Simulation summary

Within DD-PBE0 on HSE06 geometries, a Rh dopant on a Si site (Rh_Si) in 4H-SiC [P6₃mc, no. 186] (4H polytype, charge -2, spin 3/2, on the hexagonal site of Si, about C3v symmetry, nucleus: C with 4 Si at 1.86 to 1.91 Å, 4.77 Å from the atom with the most spin, mean of 9 alike) is found to have an isotropic ¹³C hyperfine coupling a of 6.23 MHz, an axial ¹³C hyperfine coupling b (A∥ = a + 2b) of 0.75 MHz and a net spin on the atom (in its Voronoi cell) of 0.020 electrons.
Within r2SCAN on HSE06 geometries, substitutional Cd (Cd_C) in C [Fd-3m, no. 227] (charge -1, spin 1/2, about C3v symmetry, nucleus: C with 4 C at 1.52 to 1.55 Å, 5.38 Å from the atom with the most spin, mean of 3 alike) (remark: in a test radical the isotropic part was over 25% off the all-electron value) is found to have an isotropic ¹³C hyperfine coupling a of 10.4 MHz and an axial ¹³C hyperfine coupling b (A∥ = a + 2b) of 1.36 MHz.